- In-Ga-Zn oxide (amorphous, 5:1:3 metal atomic ratio), nearest metal to an H on metal at an O vacancy holding one H (charge +1): LAK ΔSCF on r2SCAN geometries (remark: not checked against measurements; a learned potential made the glass; without the cell's charged background, about 0.2 eV higher per unit of positive charge; some sites include a lasting rearrangement of the glass) mean Zn 2p core-level binding-energy shift over 6 Zn sites (relative to the Zn mean in the defect-free film) 0.55 eV, lowest Zn 2p chemical shift from the mean zinc binding energy in the defect-free film (6 sites where the atom is zinc) 0.36 eV, highest Zn 2p core-level shift among 6 Zn sites, relative to the mean Zn 2p binding energy of the defect-free film 0.88 eV
- (100) germanium with a 2×1 dimer reconstruction and every dimer atom singly H-terminated, etch step F2(g) → F (on a further Ge) + F (on the site's own Ge), with none of the surface's bonds parted, though Ge-Ge is stretched to 3.0 Å (the first reaction of F2 near the Ge-Ge back bond of (*Ge)2(*GeH)GeH), 1.28 nm² supercell: r2SCAN+rVV10 (remark: not checked against measurements) ΔE_rxn from isolated reactants to product -4.23 eV
- GaN (gallium(III) nitride), In_Ga-Zn_Ga, charge 0, spin 1/2, about Cs symmetry, nucleus: Ga with 4 N at 1.93 to 1.96 Å, 1.95 Å from the atom with the most spin, mean of 2 alike: PBEsol on HSE06 geometries ⁶⁹Ga nuclear quadrupole coupling eQV_zz/h 9.14 MHz, net spin within the atom's Voronoi cell 0.001 electrons
- am-In2O3, O atom (bonded to 3 In; 2.57 Å from the defect) at an O vacancy holding two H (charge 0; as two H on metals; the missing O was bonded to 4 In; nearest metals In at 2.0 Å, In at 2.2 Å, In at 2.3 Å, In at 2.4 Å and In at 3.3 Å): LAK on r2SCAN geometries (remark: such values missed their lab check; a learned potential made the glass) C_Q(¹⁷O) 5.33 MHz
- In-Ga-Zn oxide (amorphous, 3:2:1 metal atomic ratio), O atom (bonded to 2 In and 1 Zn; 3.96 Å from the defect) at an O vacancy holding one H (charge +1; as H on metal; the missing O was bonded to 1 In, 1 Ga and 2 Zn; nearest metals In at 2.0 Å, Zn at 2.1 Å, Zn at 2.3 Å, Ga at 2.5 Å and In at 3.6 Å): LAK on r2SCAN geometries (remark: such values missed their lab check; a learned potential made the glass; includes a lasting rearrangement of the glass) C_Q(¹⁷O) 3.73 MHz
- clean α-Al2O3(0001) surface, C atom (bonded to O and Co; C-O 1.14 Å, C-Co 1.78 Å; one of 3 alike) of intact adsorbed dicobalt hexacarbonyl tert-butylacetylene, at a coverage of 0.73/nm²: PBEsol ΔSCF on r2SCAN+rVV10 geometries (remark: its lab check passed, but had no case like this; a bond of the surface opens; less sure, as electrons probably drifted into a level that the hole pulls down) C 1s BE (vs. E_vac of the adsorbate-free surface, one-point calibration to experiment) 293.12 eV
- MgSiO3 in non-crystalline form, one He atom, static, min.-energy site, 1 cell, d(center–nearest atom) = 2.76 Å in pristine glass, min. contact d(He···O) = 2.77 Å: r2SCAN+rVV10 (remark: a learned potential made the glass) net Bader charge of the helium atom -0.02 e, maximum displacement magnitude among the glass matrix atoms 0.01 Å, strain energy of the glass network 0.00 eV
- polar orthorhombic (Pca21) ZrO2 with Ge on 6.25% of the cation sites and Sn on 6.25% of the cation sites, zero stress, single Zr28Ge2Sn2O64 SQS cell, homogeneous polarization switching with polar and spacer layers interchanged: r2SCAN+rVV10 average anion displacement during polarization switching, measured against the cations 0.406 Å, effective charge per anion over the polarisation reversal path -1.94 e
- step Rh(acac)(CO)2* → Rh(CH3C(O)CHC(CH2)O)(CO)2* + H* on the (211) surface of rhodium precovered with 4.5 Si atoms per square nanometre, 1.78 nm² cell, acac: acetylacetonate: rev-vdW-DF2 breaking C-H bond distance at the TS 1.54 Å, imaginary frequency of the transition state (magnitude, rigid slab) 946 cm^-1, net adsorbate charge at the transition state from Bader analysis -1.50 e, change in forward activation energy on including zero-point energy -0.14 eV
- Fe_6/ML-WS2 (ML = monolayer), most stable configuration found, no reaction with the surface: rev-vdW-DF2 (remark: the same calculation in r2SCAN+rVV10 missed its lab check; a cluster changed between flat and heaped in this method; the flat form isn't level) energy per atom to break the cluster up completely into isolated adatoms on the surface 1.17 eV, E_(N−1) + E_1 − E_N (adsorbed clusters and isolated adatom) 2.03 eV, ΔE per atom relative to bulk metal 1.91 eV, E_b/n relative to isolated gas-phase atoms (positive = bound) 3.13 eV
- tungsten deposition via WF6(g) + 3 H2(g) → W(s) + 6 HF(g): CCSD(T) with measured sublimation enthalpies enthalpy change of the reaction at 298 K 1.75 eV
- β-silicon nitride, Mg_Si-Si_N, N site, CN = 3 (Si), d_avg = 1.73 Å, M = 1 μB (q = 0), 0 μB (q = -1), metastable at q = 0: DD-r2SCAN (remark: it has rearranged away from the named sites; such values missed their lab check) Franck–Condon relaxation energy in charge state 0 after a vertical transition from charge state -1 1.09 eV, S (q = 0, from the q = -1 geometry) 30, effective phonon frequency ħΩ for charge state 0 in the 0/-1 configuration coordinate diagram 32 meV, Franck–Condon relaxation energy in charge state -1 after a vertical transition from charge state 0 1.07 eV, S (q = -1, from the q = 0 geometry) 27, effective phonon frequency ħΩ for charge state -1 in the 0/-1 configuration coordinate diagram 34 meV
- the reaction Ru(acac)2(CO)2* → Ru(acac)(CO)2* + acac* on Ru(10-15) precovered with 10.6 B per nm², 1.69 nm² cell, acac: acetylacetonate: harmonic transition-state theory on r2SCAN+rVV10//rev-vdW-DF2 (remark: the same calculation in rev-vdW-DF2 missed its lab check on clean surfaces' barriers; the barrier may be too high, as the path starts above the reactants' lowest state; the surface itself rearranges; the search may have missed a lower arrangement of the layer; DFT didn't follow the whole path; may be too fast, as any rise to the separated fragments isn't counted) reactive sticking coefficient at 300 °C (log10) 0.0
- cubic Ni3Al (trinickel aluminide) [Pm-3m], nickel atoms randomly occupying aluminum lattice sites, 5.8 per 100 lattice sites, i.e. 23% of the Al sublattice, ferromagnetic initialization, static lattice, directionally averaged: PBEsol + Kubo-Greenwood (remark: the extrapolation to zero broadening is over 20% unsure; spin-orbit coupling, which is left out, would probably raise it; functionals differ widely on it; any ferromagnetism of this host is weak, and may not be real) residual resistivity ρ_↑ of the spin channel parallel to the initial magnetic moments 74 μΩ-cm, single-spin-channel residual resistivity ρ_0 (spin antiparallel to the initial magnetisation) 85 μΩ-cm
- In-Ga-Zn oxide (amorphous, 5:1:6 metal atomic ratio), O atom (of a hydroxyl; neighbours In at 2.14 Å (which has 5 O), In at 2.18 Å (6 O), In at 2.59 Å (6 O); H at 1.003 Å; 1.0 Å from the defect) at interstitial H (charge -1; as a hydroxyl; nearest metals In at 2.6 Å, In at 2.6 Å, In at 2.6 Å, Ga at 2.7 Å and Zn at 2.9 Å): HSE06 ΔSCF on r2SCAN geometries (remark: a learned potential made the glass; it may ionize in a larger cell; metals trap two of the electrons, and in HSE06 such forms are almost never as stable as charge +1; includes a lasting rearrangement of the glass; without the cell's charged background, about 0.2 eV higher per unit of positive charge) XPS chemical shift ΔE_b of the O 1s level relative to its mean in the defect-free film 1.18 eV
- beta-silicon carbide, Sn_C, q = +2, S = 2/2, without phonon–carrier scattering, n_def = 1×10²⁰ cm⁻³: PBEsol (partly with r2SCAN force constants) + T-matrix and Boltzmann transport (remark: the same calculation in r2SCAN missed its lab check on dopants that give free carriers; leaves out scattering by the defect's spin or reorientation; may not be converged in the phonon mesh; rough, as its electronic state depends on the k-points) LTC at room temperature with the defect modelled solely by its mass difference ΔM 180 W m-1 K-1
- In-Ga-Zn oxide (amorphous, 1:1:4 metal atomic ratio), O atom (of a hydroxyl; neighbours Zn at 1.99 Å (which has 4 O), In at 2.17 Å (6 O), Ga at 2.27 Å (5 O); H at 0.982 Å; 0.98 Å from the defect) at interstitial H (charge +1; as a hydroxyl; nearest metals Zn at 2.3 Å, Ga at 2.6 Å, Ga at 2.7 Å, In at 2.9 Å and Zn at 2.9 Å): r2SCAN (remark: not checked against measurements; a learned potential made the glass; without the cell's charged background, about 0.2 eV higher per unit of positive charge; with the core hole its sign may differ) O 1s BE shift (initial state only) vs. mean O BE of the defect-free film 0.53 eV, O 1s binding energy shift without final-state effects, relative to the same atom in the absence of the defect 1.12 eV
- CN* on Ni/Si-terminated NiSi(111): rev-vdW-DF2 closest C(ads)–Ni(surf) contact 1.88 Å, closest N(ads)–Si(surf) contact 1.84 Å, intramolecular C–N bond length of the adsorbed species 1.32 Å
- gaseous MoCl3(OiPr), name: trichloro(isopropoxo)molybdenum: binary-encounter-Bethe (BEB) theory on G0W0 levels//ωB97X-D3(BJ) (remark: not checked against measurements) total electron impact ionisation cross-section at 70 eV 25.3 Å², total electron impact ionisation cross-section at 100 eV 24.6 Å², total electron impact ionisation cross-section at 200 eV 19.4 Å², total electron impact ionisation cross-section at 500 eV 11.4 Å², total electron impact ionisation cross-section at 1000 eV 6.88 Å²
- hexagonal lanthana, F_O-V_O, charge -3, spin 1, on the O site with 6 La at a mean 2.73 Å and the O site with 4 La at a mean 2.39 Å, about C1 symmetry, nucleus: O with 4 La at 2.36 to 2.45 Å, 5.97 Å from the atom with the most spin: DD-PBE0 on HSE06 geometries (remark: the ground state is unsure; the sign means little, as η is near 1) nuclear quadrupole coupling constant of ¹⁷O 0.38 MHz
- N_O with added H near the a-Al2O3/a-InGa3Zn2O8 interface, depth in a-InGa3Zn2O8 = 0.2 Å, relative to interface 1: TASK (remark: one site in one model; a metastable level in HSE06; the glass itself may hold the carrier; the passivant doesn't stay bonded at the defect; includes a wider rearrangement of the stack; an unsure charge correction; the same calculation in HSE06 missed its lab check) defect level (+5/+4) above E_V of a-InGa3Zn2O8 0.45 eV
- one N atom on free-standing monolayer h-BN with a 21.8° tilt grain boundary of pentagons and heptagons containing B–B bonds, relaxed defect asymmetric between its two sides, one designated the upper: HSE06-D3(BJ) on r2SCAN+rVV10 geometries (remark: r2SCAN+rVV10 missed the one such barrier measured; bonds of the sheet break open; changing places with one of the sheet's atoms may be far easier; partly strain, at r2SCAN+rVV10's lattice constant) E_TS for permeation (relative to the free atom) -1.45 eV, transition-state energy for passing through the sheet, relative to ½ N2 3.42 eV, energy relative to an adatom on the pristine sheet, at the transition state for passing through -1.25 eV
- monoclinic HfO2 [P21/c], N on O's site next to Nb on Hf's site, in its lowest form at each charge: HSE06 (remark: the supercell may bias an open shell's anisotropy; not checked against measurements) change in defect formation energy at -1.5% volumetric strain under hydrostatic deformation, charge state -1, Fermi level at the VBM 20 meV, change in defect formation energy at +1.5% volumetric strain under hydrostatic deformation, charge state -1, Fermi level at the VBM 1 meV, strain-induced shift in formation energy under -2% in-plane biaxial strain on (001), q = -1, E_F = E_VBM 109 meV, strain-induced shift in formation energy under +2% in-plane biaxial strain on (001), q = -1, E_F = E_VBM -62 meV, formation energy relative to the unstrained crystal at -1% strain under [100] uniaxial stress, charge -1, Fermi energy at the valence band edge 50 meV, formation energy relative to the unstrained crystal at +1% strain under [100] uniaxial stress, charge -1, Fermi energy at the valence band edge -47 meV
- GaP (gallium(III) phosphide), Si_Ga-Si_Ga, charge +1, spin 1/2, about C2v symmetry, nucleus: Ga with 4 P at 2.35 to 2.39 Å, 3.78 Å from the atom with the most spin, mean of 4 alike: PBEsol on HSE06 geometries net spin within the atom's Voronoi cell 0.004 electrons